amorphous phase of In-Ga-Zn-O with 2:1:3 cation stoichiometry, Ga atom (bonded to 5 O; 2.65 Å from the defect) at an O vacancy holding one H (charge -1; as H on metal; the missing O was bonded to 3 In; nearest metals In at 2.1 Å, In at 2.6 Å, In at 2.6 Å, Ga at 2.6 Å and Ga at 3.1 Å)
functional: r²SCAN
remark: not checked against measurements; a learned potential made the glass; the structure isn't a minimum in HSE06; it may ionize in a larger cell; metals trap two of the electrons, and in HSE06 such forms are almost never as stable as charge +1; without the cell's charged background, about 0.2 eV higher per unit of positive charge; with the core hole its sign may differ
initial-state Ga 1s binding-energy shift (relative to its element's mean in the defect-free film): -0.24 eV
initial-state Ga 1s binding-energy shift (relative to the same atom without the defect): -0.04 eV

CH3N(CH3)CH2CH2NCH3 on Al-terminated Ni2Al3(10-11)
functional: rev-vdW-DF2
shortest bond from adsorbate N to surface Al: 2.06 Å
longest C-N bond length within the adsorbate: 1.49 Å
C-C bond length within the adsorbate: 1.53 Å

amorphous InGaZnO4 quenched at 3 K/ps, O atom (bonded to 2 In, 1 Ga and 1 Zn; 3.35 Å from the defect) at an O vacancy holding one H (charge -1; as H on metal; the missing O was bonded to 1 In, 1 Ga and 2 Zn; nearest metals Zn at 1.3 Å, Ga at 1.9 Å, Zn at 1.9 Å, In at 2.6 Å and Ga at 3.2 Å)
functional: HSE06 on r2SCAN geometries
remark: such values missed their lab check; a learned potential made the glass; it may ionize in a larger cell; metals trap two of the electrons, and in HSE06 such forms are almost never as stable as charge +1
quadrupole coupling C_Q of ¹⁷O: 5.47 MHz

corundum (aluminum oxide), Hf–Mg defect pair (Hf_Al–Mg_Al), charge -1, spin 1/2, about C3 symmetry, nucleus: O with 2 Al at 1.82 Å, 1 Mg at 2.13 Å and 1 Hf at 2.14 Å, 2.14 Å from the atom with the most spin, mean of 3 alike
functional: HSE06
isotropic ¹⁷O hyperfine coupling a: -8.95 MHz
axial ¹⁷O hyperfine coupling b (A∥ = a + 2b): -2.64 MHz
quadrupole coupling eQVzz/h of ¹⁷O: -2.87 MHz
field-gradient asymmetry η: 0.65
net spin on the atom (in its Voronoi cell): 0.029 electrons
net s spin on the atom (in its PAW sphere): 0.001 electrons

reaction ScCp3* → Sc(cyclo[CCHCHCHCH])Cp2* + H* on Al/Sc-terminated Al3Sc(111) precovered with 6.9 CH3 per nm², 2.03 nm² cell
functional: harmonic transition-state theory on r2SCAN+rVV10//rev-vdW-DF2
remark: the same calculation in rev-vdW-DF2 missed its lab check on clean surfaces' barriers; the surface itself rearranges; the layer rearranges into a higher form than its reference, and a lower one may exist; may be too fast, as any rise to the separated fragments isn't counted
log10 of the forward rate constant in s⁻¹ (200 °C): -0.4
log10 of the forward rate constant in s⁻¹ (300 °C): 1.7
log10 of the forward rate constant in s⁻¹ (400 °C): 3.2
log10 of the reaction probability per collision from the gas (300 °C, if the layer doesn't block it): -10.6

a free-standing (11-20) film of 10 cation layers cut from α (corundum, R-3c) Ga2O3, indexed on a 5.0 × 5.0 × 13.4 Å cell, bare
functional: r2SCAN+rVV10
remark: not checked against measurements
surface stress along the cell's 5.33 Å edge (positive if tensile): 1.37 N/m
surface stress perpendicular to the cell's 5.33 Å edge (positive if tensile): 3.76 N/m
magnitude of the shear surface stress along the cell's 5.33 Å edge: 1.11 N/m

sulfur vacancy with an added hydrogen atom near the interface of amorphous Al2O3 deposited on monolayer MoS2, 1.5 Å into the monolayer MoS2 from interface 1
functional: r2SCAN+rVV10
remark: one site in one model; the passivant doesn't stay bonded at the defect; its depth differs with its charge; the same calculation in HSE06 missed its lab check
transition level above valence band of monolayer MoS2 (+1/0): 0.64 eV

Ir(111) (clean surface), Cl atom (in Cl3Ti; bonded to Ti) of the adsorbed product of the step TiCl4 → TiCl3* + Cl*, coverage 0.98 per nm²
functional: r2SCAN on r2SCAN+rVV10 geometries
remark: the product may have lower forms
Bader charge of Cl (ground state): -0.56 e
Bader charge of Cl (with the core hole, counting its charge): 0.04 e
adsorbate's gain of Bader electrons with the core hole (which overstates the charge transfer): 0.68

isolated slab with 6 metal-atom layers built from bulk ferroelectric Pca21 HfO2 in the (100) orientation, polar axis c, with 1 × (3 O replaced by 2 N) on each face per 25 Å² cell
functional: r2SCAN+rVV10
remark: not checked against measurements
change from the bulk in the spacing between cation layers 1 and 2 (counted from the surface, mean of both faces): -5.8 %
change from the bulk in the spacing between cation layers 2 and 3 (counted from the surface, mean of both faces): -0.9 %
change from the bulk in the spacing between cation layers 3 and 4 (counted from the surface, mean of both faces): 0.3 %

Zn substituting for Ti at the (113) twin boundary in C54 TiSi2, 2.79 solute atoms per nm², with a the shortest axis and c the longest
functional: r2SCAN + Landauer transport
remark: this method missed its lab check on pure metals' clean boundaries; may not be converged
specific resistance added to the clean boundary's: 0.21 fΩ m²
specific resistance: 1.89 fΩ m²
mean electron reflection probability: 53.1 %
Landauer conductance per area: 0.2814 ×10¹⁵ S/m²

the aqueous cleavage of the Si-Si bond of Si(SiH3)2F-SiH3 (a cluster model of silicon) by water (helped by NH3), 3 further explicit waters, etchant at 1 mol/L, associative path
functional: LC-ωPBE-D3(BJ)/SMD//B3LYP-D4
remark: this method missed its lab check
Gibbs energy barrier at 25 °C (largest rise from the reactants or any minimum reached first): 58.8 kJ/mol
log10 of the Eyring rate per bond in s⁻¹ (25 °C, 1 mol/L of etchant): 2.5

Mo(110) (clean), band of the Mo-O stretch of O bonded to C and three Mo (mixed with the skeletal bend at Mo bonded to 10 Mo and O; the lower in wavenumber of 2 such; one mode per cell) at the reacting site before the step OMe* → O* + CH3* (earlier: OMe is adsorbed alone), 1.1 nm² cell
functional: r2SCAN+rVV10
mean length of the stretching bonds: 2.209 Å
Cartesian force constant between the bond's two atoms (along the bond): 4.3 eV/Å²
share of the named motion in the band: 48 %